{"formula": "TlHfO(AsO4)", "sg": "No. 76", "xc": "r2SCAN meta-GGA", "modulus of rigidity (G) [GPa]": 39, "Young's modulus of elasticity [GPa]": 97}